First-principles data

ilmenite NiTiO3 [R-3] (-0.5% uniaxial strain along [0001]) was studied in SevenNet-l3i5 (machine-learned potential) (remark: not the ground state), where its strain energy Es equals 0.143 meV atom⁻¹ and its uniaxial stress σ (positive in tension) equals -0.889 GPa.
Within SCAN+rVV10, orthorhombic Hf3TiCN3 [Pmmm] (remark: doubtful: it includes the strain energy of another functional's geometry) is found to have a heat of formation of -1.8 eV/atom.
Within r2SCAN meta-GGA, Sr5Se3STe [Cm] (remark: doubtful) is found to have an average electron effective mass of 0.39 m₀.
Within HSEsol, trigonal KLiHgF6 [P312] is found to have a cell volume per atom of 16 Å³/atom.
Within DFT (PBEsol), Mg3AsClI2 [Pm] is found to have a compression modulus of 21 GPa.
trigonal TiPtS2Se2 [P-3m1] (at 1.5 GPa) was studied in rVV10, where its cell volume per atom equals 20 Å³/atom.
orthorhombic Ta2PtPd [Cmmm] (+0.5% biaxial strain parallel to (001)) was studied in LAK, where its electronic density of states near the Fermi level (within about 0.2 eV) equals 0.608 states/eV per atom, its mean Fermi velocity ⟨vF⟩ equals 5.521 10⁵ m/s, its strain energy Es equals 1.113 meV atom⁻¹ and its avg. in-plane stress (+ = tension) equals 2.277 GPa.
triclinic CaZrPbO5 [P-1] (under uniaxial strain of +2.4% in the [100] direction) was studied in DD-RSH-CAM+SOC, where its computed energy gap equals 4.0 eV.